r2SCAN meta-GGA gives the YFeAl4(001) surface (No. 51) (20.0 Å film) a work function of 3.63 eV. vdW-DF3-opt1 gives the Y8IrZn2(100) surface (No. 12) (8.4 Å film) a work function of 3.35 eV. HSE06 hybrid DFT predicts that the Y2RhSn(100) surface (No. 11) (11.6 Å film) has a work function of 3.84 eV. r2SCAN meta-GGA gives the DyNi2Ge2(100) surface (No. 139) (8.1 Å film) a work function of 4.15 eV. DFT (PBEsol) gives the IrCo8(001) surface (No. 139) (5.3 Å film) a work function of 4.95 eV. DFT (PBEsol) gives the Ag4Cu(110) surface (No. 123) (4.0 Å film) a work function of 4.39 eV. v2-sregTM gives the AgCu2Al4(100) surface (No. 107) (6.9 Å film) (remark: doubtful: the cell's symmetry or starting geometry may have kept it from a lower structure) a work function of 4.11 eV. DFT (PBEsol) gives the (100) surface of CaCo2P2 (I4/mmm) (3.8 Å film) a work function of 4.06 eV. r2SCAN meta-GGA gives the GdAl2Si2(11-20) surface (No. 164) (4.2 Å film) a work function of 3.94 eV. r2SCAN+SOC gives the TiTaAlN(11-20) surface (No. 187) (4.5 Å film) a work function of 3.71 eV. vdW-DF2 predicts that the Sc3Ru3Ge2Si(10-10) surface (No. 189) (6.0 Å film) has a work function of 4.20 eV. TM gives the Pt7Au2(0001) surface (No. 162) (13.7 Å film) a work function of 5.77 eV. vdW-DF2 predicts that the Sr2Mg6Sn3(10-10) surface (No. 189) (14.9 Å film) has a work function of 3.61 eV. HISS+SOC predicts that the (110) surface of CaLaS2 (P4/mmm) (8.6 Å film) (remark: doubtful) has a work function of 1.78 eV. TM predicts that the PtB(100) surface (No. 139) (7.6 Å film) has a work function of 5.07 eV. DFT (PBEsol) gives the (110) surface of Fe8Si (I4/mmm) (10.3 Å film) a work function of 5.00 eV. DFT (PBEsol) gives the CuAl2AsSe2(100) surface (No. 119) (5.9 Å film) (remark: doubtful) a work function of 4.76 eV. r2SCAN meta-GGA gives the Fe2NiGa(100) surface (No. 139) (5.2 Å film) a work function of 4.45 eV. HSEsol predicts that the (110) surface of Y3ScAl4 (P4/mmm) (7.4 Å film) has a work function of 3.78 eV. HSE06 hybrid DFT gives the Co(10-11) surface (No. 191) (9.8 Å film) a work function of 4.53 eV. As measured, Co (P63/mmc) has a work function of 5 eV (approximate mid-value of reported values). HSE06 hybrid DFT predicts that the LaYNi2Ge4(110) surface (No. 38) (4.4 Å film) has a work function of 3.74 eV. HSE06 hybrid DFT predicts that the FeCo6Pd(11-20) surface (No. 156) (3.8 Å film) (remark: doubtful: the run may have ended in a false, metastable or unconverged electronic or spin state) has a work function of 4.23 eV. WC predicts that a (001) slab of Mg3PdIn (about 9 Å thick (on the ordered crystal's own axes), with Tl for the outermost In) has a work function of 3.97 eV. HSE06 hybrid DFT predicts that the (100) surface of TaNiGa (I4mm) (11.4 Å film) has a work function of 4.03 eV.